hybrid DFT (HSE06) gives an interstitial titanium atom in 4H-silicon carbide (No. 186) (4H polytype, charge +2, spin 1, about C3v symmetry, nucleus: Si with 4 C at 1.88 Å, 3.95 Å from the atom with the most spin, mean of 3 alike) (remark: the isotropic part lacks core polarization) an isotropic ²⁹Si hyperfine coupling a of 4.81 MHz and an axial ²⁹Si hyperfine coupling b (A∥ = a + 2b) of 0.20 MHz.
hybrid DFT (HSE06) predicts that a substitutional indium dopant next to an interstitial oxygen atom in Si (silicon) (charge 0, spin 1/2, about Cs symmetry, nucleus: Si with 1 O at 1.64 Å and 3 Si at 2.33 to 2.35 Å, 3.18 Å from the atom with the most spin) (remark: the isotropic part lacks core polarization) has an isotropic ²⁹Si hyperfine coupling a of -14.7 MHz and an axial ²⁹Si hyperfine coupling b (A∥ = a + 2b) of -1.81 MHz.
PBEsol on HSE06 geometries gives an interstitial carbon atom in β-silicon nitride (No. 176) (charge +1, spin 1/2, about C1 symmetry, nucleus: Si with 4 N at 1.71 to 1.89 Å, 2.74 Å from the atom with the most spin) (remark: the isotropic part lacks core polarization) an isotropic ²⁹Si hyperfine coupling a of -57.5 MHz and an axial ²⁹Si hyperfine coupling b (A∥ = a + 2b) of -2.67 MHz.
hybrid DFT (HSE06) predicts that niobium at the silicon position in α-quartz silica (charge 0, spin 1/2, about C2 symmetry, nucleus: Si with 4 O at 1.60 to 1.62 Å, 3.22 Å from the atom with the most spin, mean of 2 alike) (remark: the isotropic part lacks core polarization) has an isotropic ²⁹Si hyperfine coupling a of -15.9 MHz and an axial ²⁹Si hyperfine coupling b (A∥ = a + 2b) of -1.16 MHz.